Simulation summary

r2SCAN predicts that GaAlP2 (space group P-4m2) (+2% biaxial strain in the (001) plane) has an electron effective mass of 0.29 electron masses.
r²SCAN+D3(BJ) gives SrGaSiH (space group P3m1) (ε_biax = +1% in the (0001) plane) an electron effective mass of 0.28 electron masses.
WC predicts that sphalerite zinc telluride (ε_biax = +1% in the (001) plane) has an electron effective mass of 0.08 electron masses. When unstrained ZnTe (F-43m) is measured, the electron mass is 0.116 m_e (magneto-optical).
LDA predicts that AlBN2 (space group R3m) (-1.5% biaxial strain in the (0001) plane) has an electron effective mass of 0.40 electron masses.
optB88-vdW gives NaInS₂ (space group R3̄m) (remark: doubtful) an electron effective mass of 0.41 electron masses.
PW91 predicts that sphalerite-type cadmium(II) telluride has an electron effective mass of 0.06 electron masses. Experimentally, CdTe (F-43m) has an electron mass of 0.096 m_e (zincblende, 298 K).
LDA gives 3C-carborundum (9 GPa) an electron effective mass of 0.29 electron masses. Experimentally, SiC (zincblende, F-43m) at ambient pressure has an electron mass of 0.31 m_e.
LDA gives BaAgSF (space group P4/nmm) an electron effective mass of 0.34 electron masses.
RPBE gives BN (space group F-43m) (+1% biaxial strain in the (111) plane) an electron effective mass of 0.39 electron masses.
PBEsol predicts that rhombohedral barium titanium oxide has an electron effective mass of 0.91 electron masses. In the lab, BaTiO3 (phase not stated) shows an electron mass of 10 m_e (smallest effective mass, slightly oxygen-deficient).
PBEsol gives fluorite-type barium dichloride (4 GPa) an electron effective mass of 0.83 electron masses.
LDA predicts that BAl₂P₂As (space group I4̄m2) has an electron effective mass of 0.31 electron masses.
PBE gives cubic cadmium difluoride an electron effective mass of 0.38 electron masses. Measurements on it find an electron mass of 0.4 m_e.
PBE predicts that zinc-blende gallium monophosphide (space group F4̄3m) (1.5 GPa) has an electron effective mass of 0.32 electron masses. Experiment gives GaP (F-43m) an electron mass of 0.25 m_e (n-type, cyclotron mass, B along [100], pulsed-field cyclotron resonance).
GLLB-SC gives sphalerite (zinc(II) sulfide) (6 GPa) an electron effective mass of 0.21 electron masses. Experimentally, ZnS (cubic, F-43m) at ambient pressure has an electron mass of 0.34 m_e.
r²SCAN+D3(BJ) predicts that MgZnO₂ (space group P6̄m2) (ε_biax = -1% in the (0001) plane) has an electron effective mass of 0.28 electron masses.
PBE+D3(BJ) predicts that H2CdO2 (space group P-3m1) (-0.8% biaxial strain in the (0001) plane) has an electron effective mass of 0.32 electron masses.
PBEsol gives sellaite (magnesium difluoride) (-2% [001] uniaxial strain) an electron effective mass of 0.52 electron masses.
r2SCAN predicts that ZnO (zinc monoxide) (space group F4̄3m) (-1.2% [110] uniaxial strain) has an electron effective mass of 0.18 electron masses. Experiment gives unstrained ZnO (phase not stated) an electron mass of 0.27 m_e (4 K).
GFN1-xTB (tight binding) predicts that gamma-copper monobromide (space group F4̄3m) has an electron effective mass of 0.32 electron masses. In the lab, CuBr (F-43m) shows an electron mass of 0.25 m_e (cubic (Td), single crystal).
mBJ gives alpha-quartz silicon(IV) oxide (space group P3₁21) (ε_biax = +2% in the (0001) plane) an electron effective mass of 0.58 electron masses. In the lab, SiO2 (amorphous) shows an electron mass of 0.5 m_e (film, tunnelling effective mass, thermally grown thin oxide, Fowler-Nordheim tunnelling).
PBEsol predicts that GaAlN2 (space group P3m1) (+2.4% biaxial strain in the (0001) plane) has an electron effective mass of 0.22 electron masses.
BLYP predicts that ScAlN₂ (space group R3m) (+0.8% [11̄00] uniaxial strain) (remark: doubtful: the k-points may have missed a band edge, or a crossing of bands) has an electron effective mass of 1.72 electron masses.
PBE gives zinc-blende cadmium(II) sulfide (4 GPa) an electron effective mass of 0.13 electron masses. In the lab, CdS (phase not stated) at ambient pressure shows an electron mass of 0.21 m_e (weighted average over directions).
LDA gives BeZnS2 (space group P-4m2) (-1.2% uniaxial strain along [100]) an electron effective mass of 0.39 electron masses.
r2SCAN predicts that half-Heusler HfNiSi has an electron effective mass of 0.67 electron masses.
vdW-DF gives ZnSiN2 (space group R3m) (-1.5% biaxial strain in the (0001) plane) an electron effective mass of 0.23 electron masses.
PBEsol predicts that K4Br3Cl (space group Pm-3m) has an electron effective mass of 0.39 electron masses.
LAK predicts that wurtzite AlN (space group P63mc) has an electron effective mass of 0.32 electron masses.
PBEsol gives AlInSb2 (space group P-4m2) an electron effective mass of 0.04 electron masses.
PBEsol predicts that MgRh₂O₄ (space group Fd3̄m) (cell parameters taken from MgAl₂O₄) has an electron effective mass of 0.56 electron masses.
r2SCAN predicts that AlBPSb (space group P3m1) (at 12 GPa) has an electron effective mass of 0.34 electron masses.